Crystal; System; Functional; Remark; Result
α-cristobalite SiO2(101) slab with single (Q3) silanols at a coverage of 4.9 nm⁻²; "surface O atom (bonded to H and Si, and to Co of the adsorbate; level with the adsorbate-free surface's top heavy atom) beside the adsorbed product of the step O-H* + Co(iPr-amd)2 → O-Co(iPr-amd)* + HiPr-amd (iPr-amd = N,N'-diisopropylacetamidinato), areal coverage of 0.61 per square nanometer"; r²SCAN+rVV10; the product may have lower forms; "bond length O-H 0.97 Å; bond length O-Si 1.66 Å; bond length O-Co (to the adsorbate) 2.19 Å"
hydroxylated monoclinic ZrO2(001), with 7.5 bridging OH per nm²; "surface O atom (bonded to H and 2 Zr, and to Al of the adsorbate; 0.1 Å above the adsorbate-free surface's top heavy atom) beside the adsorbed product of the step O-H* + AlCl3 → O-AlCl2* + HCl, coverage 0.93 per nm²"; r²SCAN+rVV10; the product may have lower forms; "bond length O-H 0.96 Å; shortest bond length O-Zr 2.21 Å; longest bond length O-Zr 2.34 Å; bond length O-Al (to the adsorbate) 1.94 Å"
a-HfO2 (6.7 F/nm²); "O atom (bonded to H and C, and to Hf of the surface; donating an H bond to F) of intact adsorbed MeOH, areal coverage of 0.84 per square nanometer"; r²SCAN+rVV10; "one small patch, and a learned potential made the glass; the surface is metastable, as it has a lower form; a bond of the surface opens"; "bond length O-H 0.98 Å; bond length O-C 1.44 Å; bond length O-Hf (to the surface) 2.21 Å; hydrogen-bond length from H to its acceptor (donated to F) 1.64 Å; height above the adsorbate-free surface's top heavy atom -0.6 Å"
a-Si3N4 with 4.3 NH2/nm² and 4.3 NH/nm²; "O atom (in a molecule with no bond to the surface; bonded to H and C; donating an H bond to O) of intact adsorbed hexafluoroacetylacetone (enol), areal coverage of 0.86 per square nanometer"; r²SCAN+rVV10; "one small patch, and a learned potential made the glass; the surface is metastable, as it has a lower form; at best metastable, as a reacted form is lower"; "bond length O-H 1.01 Å; bond length O-C 1.31 Å; hydrogen-bond length from H to its acceptor (donated to O) 1.63 Å; height above the adsorbate-free surface's top heavy atom 1.7 Å"
hydroxyl-terminated hexagonal La2O3(0001) with a surface OH density of 10.0 nm⁻²; "surface O atom (bonded to H and 2 La, and to Zr of the adsorbate; 0.2 Å above the adsorbate-free surface's top heavy atom) beside the adsorbed product of the step O-Zr(NEtMe)3* + H2O → O-Zr(NEtMe)2(OH)* + HNEtMe (earlier: Zr(NEtMe)4 binds at O-H and loses NEtMe as HNEtMe), areal coverage of 0.83 per square nanometer"; r²SCAN+rVV10; "one of several forms of this termination; the surface is metastable, as it has a lower form; the product may have lower forms"; "bond length O-H 0.96 Å; shortest bond length O-La 2.62 Å; longest bond length O-La 2.70 Å; bond length O-Zr (to the adsorbate) 2.19 Å"
hydroxylated wurtzite ZnO(10-10) with 3.0 terminal OH, 3.0 bridging OH and 3.0 H2O per nm²; "surface O atom (bonded to H and Zn, and to Mg of the adsorbate; 0.1 Å above the adsorbate-free surface's top heavy atom) beside the adsorbed product of the step O-H* + MgCp2 → O-Mg(C5H5)* + CpH, areal coverage of 0.75 per square nanometer"; r²SCAN+rVV10; the product may have lower forms; "bond length O-H 0.96 Å; bond length O-Zn 1.93 Å; bond length O-Mg (to the adsorbate) 1.96 Å"